DFT results

La2Cu7Al12 (space group P-3) was studied in r²SCAN, where its imaginary dielectric function ε2 (interband only) at 3 eV equals 14 and its imaginary dielectric function ε2 (interband only) at 5 eV equals 6.1.